Simulation summary

Calculations on CuPt-ordered In0.5Ga0.5P with ensemble Monte Carlo (on r²SCAN's valleys corrected by HSE06) yield an electron ⟨v⟩ over the first 50 nm travelled at F = 100 kV/cm of 4.13 10⁷ cm/s and an electron drift velocity vd at E = 100 kV/cm of 1.11 10⁷ cm/s.
Calculations on ScIn3S6 [R3] with ensemble Monte Carlo (on r²SCAN's valleys corrected by HSE06) yield an electron ⟨v⟩ over the first 50 nm travelled at F = 100 kV/cm of 0.79 10⁷ cm/s and an electron drift velocity vd at E = 100 kV/cm of 0.82 10⁷ cm/s.
Calculations on CuZnGaSe3 [Cm] with ensemble Monte Carlo (on r²SCAN's valleys corrected by HSE06) yield an electron ⟨v⟩ over the first 50 nm travelled at F = 100 kV/cm of 4.11 10⁷ cm/s and an electron drift velocity vd at E = 100 kV/cm of 0.90 10⁷ cm/s.
Calculations on GaGeS3 [P-31m] with ensemble Monte Carlo (on r²SCAN's valleys corrected by HSE06) yield an electron ⟨v⟩ over the first 50 nm travelled at F = 100 kV/cm of 1.89 10⁷ cm/s and an electron drift velocity vd at E = 100 kV/cm of 1.04 10⁷ cm/s.
Calculations on AgZn2GaSe4 [I-42m] (bands: hse06, direction: fastest, kelvin: 300, field: 100, length: 50, height: 0.9) with ensemble Monte Carlo (on r²SCAN's valleys corrected by HSE06, with an input set by hand) (remark: with an input chosen by hand) yield an electron ⟨v⟩ over the first 50 nm travelled at F = 100 kV/cm of 3.73 10⁷ cm/s and an electron drift mobility in the field direction from Monte Carlo simulation of 1100 cm² V⁻¹ s⁻¹.
Calculations on K2Zn3SnP4 [C222] (bands: hse06, direction: fastest, kelvin: 300, field: 100, length: 50) with ensemble Monte Carlo (on r²SCAN's valleys corrected by HSE06) (remark: with imaginary phonons left out, with couplings borrowed from higher states) yield an electron ⟨v⟩ over the first 50 nm travelled at F = 100 kV/cm of 1.35 10⁷ cm/s and an electron drift mobility in the field direction from Monte Carlo simulation of 190 cm² V⁻¹ s⁻¹.
With ensemble Monte Carlo (on r²SCAN's valleys corrected by HSE06), we obtain for MgCd2Se2S [Cmc21] an electron ⟨v⟩ over the first 50 nm travelled at F = 100 kV/cm of 2.33 10⁷ cm/s and an electron drift velocity vd at E = 100 kV/cm of 1.33 10⁷ cm/s.
With ensemble Monte Carlo (on r²SCAN's valleys corrected by HSE06), we obtain for GaSiO3 [P-31m] an electron ⟨v⟩ over the first 50 nm travelled at F = 100 kV/cm of 1.07 10⁷ cm/s and an electron drift velocity vd at E = 100 kV/cm of 1.13 10⁷ cm/s.
With ensemble Monte Carlo (on r²SCAN's valleys corrected by HSE06), we obtain for Ag2CdGeS4 [I-4] (bands: hse06, direction: fastest, kelvin: 300, field: 100, length: 50) an electron ⟨v⟩ over the first 50 nm travelled at F = 100 kV/cm of 2.48 10⁷ cm/s and an electron drift mobility in the field direction from Monte Carlo simulation of 580 cm² V⁻¹ s⁻¹.
Calculations on ordered Cd0.25Zn0.75S [P-43m] with ensemble Monte Carlo (on r²SCAN's valleys corrected by HSE06) yield an electron ⟨v⟩ over the first 50 nm travelled at F = 100 kV/cm of 2.14 10⁷ cm/s and an electron drift velocity vd at E = 100 kV/cm of 1.62 10⁷ cm/s.
Calculations on GaAlS3 [Cc] (bands: hse06, direction: fastest, kelvin: 300, field: 100, length: 50, height: 0.35) with ensemble Monte Carlo (on r²SCAN's valleys corrected by HSE06, with an input set by hand) (remark: with an input chosen by hand) yield an electron ⟨v⟩ over the first 50 nm travelled at F = 100 kV/cm of 1.13 10⁷ cm/s and an electron drift mobility in the field direction from Monte Carlo simulation of 180 cm² V⁻¹ s⁻¹.
Calculations on KLi2As [Pmmn] (bands: hse06, direction: fastest, kelvin: 300, field: 100, length: 50, screening: 0.128) with ensemble Monte Carlo (on r²SCAN's valleys corrected by HSE06, with an input set by hand) (remark: with an input chosen by hand) yield an electron ⟨v⟩ over the first 50 nm travelled at F = 100 kV/cm of 1.10 10⁷ cm/s and an electron drift mobility in the field direction from Monte Carlo simulation of 130 cm² V⁻¹ s⁻¹.
With ensemble Monte Carlo (on r²SCAN's valleys corrected by HSE06), we obtain for NaAlS2 [I-42d] an electron ⟨v⟩ over the first 50 nm travelled at F = 100 kV/cm of 0.90 10⁷ cm/s and an electron drift velocity vd at E = 100 kV/cm of 0.94 10⁷ cm/s.
With ensemble Monte Carlo (on r²SCAN's valleys corrected by HSE06), we obtain for ordered ZnTe0.2Se0.8 [I-4m2] an electron ⟨v⟩ over the first 50 nm travelled at F = 100 kV/cm of 3.47 10⁷ cm/s and an electron drift velocity vd at E = 100 kV/cm of 0.79 10⁷ cm/s.
Calculations on MgZn7Se8 [F-43m] with ensemble Monte Carlo (on r²SCAN's valleys corrected by HSE06) yield an electron ⟨v⟩ over the first 50 nm travelled at F = 100 kV/cm of 3.19 10⁷ cm/s and an electron drift velocity vd at E = 100 kV/cm of 1.01 10⁷ cm/s.
Calculations on BaYCuSe3 [Cmcm] (bands: hse06, direction: fastest, kelvin: 300, field: 100, length: 50, mass: 0.4) with ensemble Monte Carlo (on r²SCAN's valleys corrected by HSE06, with an input set by hand) (remark: with an input chosen by hand) yield an electron ⟨v⟩ over the first 50 nm travelled at F = 100 kV/cm of 0.50 10⁷ cm/s and an electron drift mobility in the field direction from Monte Carlo simulation of 53 cm² V⁻¹ s⁻¹.
Calculations on CuZn2AlSe4 [I-42m] with ensemble Monte Carlo (on r²SCAN's valleys corrected by HSE06) yield an electron ⟨v⟩ over the first 50 nm travelled at F = 100 kV/cm of 3.28 10⁷ cm/s and an electron drift velocity vd at E = 100 kV/cm of 0.92 10⁷ cm/s.
Calculations on MgZnS2 [P-4m2] with ensemble Monte Carlo (on r²SCAN's valleys corrected by HSE06) yield an electron ⟨v⟩ over the first 50 nm travelled at F = 100 kV/cm of 1.59 10⁷ cm/s and an electron drift velocity vd at E = 100 kV/cm of 1.76 10⁷ cm/s.
With ensemble Monte Carlo (on r²SCAN's valleys corrected by HSE06), we obtain for Zn3BeSe4 [I-42m] (bands: hse06, direction: fastest, kelvin: 300, field: 100, length: 50) an electron ⟨v⟩ over the first 50 nm travelled at F = 100 kV/cm of 2.85 10⁷ cm/s and an electron drift mobility in the field direction from Monte Carlo simulation of 670 cm² V⁻¹ s⁻¹.
With ensemble Monte Carlo (on r²SCAN's valleys corrected by HSE06), we obtain for Mg2CdZn2Se5 [Imm2] an electron ⟨v⟩ over the first 50 nm travelled at F = 100 kV/cm of 2.73 10⁷ cm/s and an electron drift velocity vd at E = 100 kV/cm of 1.22 10⁷ cm/s.
With ensemble Monte Carlo (on r²SCAN's valleys corrected by HSE06), we obtain for kesterite Ag2ZnGeS4 [I-4] an electron ⟨v⟩ over the first 50 nm travelled at F = 100 kV/cm of 2.35 10⁷ cm/s and an electron drift velocity vd at E = 100 kV/cm of 1.22 10⁷ cm/s.
With ensemble Monte Carlo (on r²SCAN's valleys corrected by HSE06, with an input set by hand), we obtain for HgBeS2 [I-42d] (bands: hse06, direction: fastest, kelvin: 300, field: 100, length: 50, alpha: 0.34) (remark: with an input chosen by hand) an electron ⟨v⟩ over the first 50 nm travelled at F = 100 kV/cm of 1.73 10⁷ cm/s and an electron drift mobility in the field direction from Monte Carlo simulation of 240 cm² V⁻¹ s⁻¹.
Calculations on CsLaZnTe3 [Cmcm] with ensemble Monte Carlo (on r²SCAN's valleys corrected by HSE06) (remark: with couplings borrowed from higher states) yield an electron ⟨v⟩ over the first 50 nm travelled at F = 100 kV/cm of 0.69 10⁷ cm/s and an electron drift velocity vd at E = 100 kV/cm of 0.64 10⁷ cm/s.
With ensemble Monte Carlo (on r²SCAN's valleys corrected by HSE06), we obtain for BaCuScSe3 [Cmcm] an electron ⟨v⟩ over the first 50 nm travelled at F = 100 kV/cm of 0.73 10⁷ cm/s and an electron drift velocity vd at E = 100 kV/cm of 0.77 10⁷ cm/s.
With ensemble Monte Carlo (on r²SCAN's valleys corrected by HSE06), we obtain for AgCdInS3 [Cm] an electron ⟨v⟩ over the first 50 nm travelled at F = 100 kV/cm of 2.99 10⁷ cm/s and an electron drift velocity vd at E = 100 kV/cm of 1.32 10⁷ cm/s.
Calculations on MgHgSe2 [P-4m2] (bands: hse06, direction: fastest, kelvin: 300, field: 100, length: 50, screening: 0.037) with ensemble Monte Carlo (on r²SCAN's valleys corrected by HSE06, with an input set by hand) (remark: with an input chosen by hand) yield an electron ⟨v⟩ over the first 50 nm travelled at F = 100 kV/cm of 3.85 10⁷ cm/s and an electron drift mobility in the field direction from Monte Carlo simulation of 1100 cm² V⁻¹ s⁻¹.
With ensemble Monte Carlo (on r²SCAN's valleys corrected by HSE06), we obtain for YAlSe3 [Cmcm] (bands: hse06, direction: fastest, kelvin: 300, field: 100, length: 50) an electron ⟨v⟩ over the first 50 nm travelled at F = 100 kV/cm of 1.01 10⁷ cm/s and an electron drift mobility in the field direction from Monte Carlo simulation of 150 cm² V⁻¹ s⁻¹.
Calculations on ordered ZnSn0.5Si0.5N2 [Pmn21] with ensemble Monte Carlo (on r²SCAN's valleys corrected by HSE06) yield an electron ⟨v⟩ over the first 50 nm travelled at F = 100 kV/cm of 1.98 10⁷ cm/s and an electron drift velocity vd at E = 100 kV/cm of 2.16 10⁷ cm/s.
With ensemble Monte Carlo (on r²SCAN's valleys corrected by HSE06, with an input set by hand), we obtain for CuHg2AlS4 [I-4] (bands: hse06, direction: fastest, kelvin: 300, field: 100, length: 50, alpha: 0.63) (remark: with an input chosen by hand) an electron ⟨v⟩ over the first 50 nm travelled at F = 100 kV/cm of 3.28 10⁷ cm/s and an electron drift mobility in the field direction from Monte Carlo simulation of 620 cm² V⁻¹ s⁻¹.
With ensemble Monte Carlo (on r²SCAN's valleys corrected by HSE06), we obtain for wurtzite-stannite Cu2CdSiS4 an electron ⟨v⟩ over the first 50 nm travelled at F = 100 kV/cm of 2.25 10⁷ cm/s and an electron drift velocity vd at E = 100 kV/cm of 1.29 10⁷ cm/s.
With ensemble Monte Carlo (on r²SCAN's valleys corrected by HSE06), we obtain for CuCdAlS3 [Cm] an electron ⟨v⟩ over the first 50 nm travelled at F = 100 kV/cm of 2.14 10⁷ cm/s and an electron drift velocity vd at E = 100 kV/cm of 1.52 10⁷ cm/s.
With ensemble Monte Carlo (on r²SCAN's valleys corrected by HSE06, with an input set by hand), we obtain for InSiO3 [P-31m] (bands: hse06, direction: fastest, kelvin: 300, field: 100, length: 50, height: 1.7) (remark: with an input chosen by hand) an electron ⟨v⟩ over the first 50 nm travelled at F = 100 kV/cm of 1.21 10⁷ cm/s and an electron drift mobility in the field direction from Monte Carlo simulation of 220 cm² V⁻¹ s⁻¹.